Compound  Space group  Case  experiment  Method  Remark  Result
TaMnGe4  C2/m  -  -  DFT (PBEsol)  -  shortest interatomic distance 2.594 Å
Bi1 Sb1 Te3  No. 160  2D form, 3-layer slab  -  DFT-LDA  -  energy of cleavage 0.37 J/m^2
ecandrewsite (ZnTiO3)  -  (11-20) surface, 7.6 Å thick  bulk ZnTiO3 (R-3): band gap 3.1 eV  DFT (PBEsol)  -  calculated direct gap E_g,dir 3.005 eV
Al1 As2 In1  No. 164  -  -  PBEsol+D3(BJ)  doubtful: it includes the strain energy of another functional's geometry  enthalpy of formation -0.11 eV per atom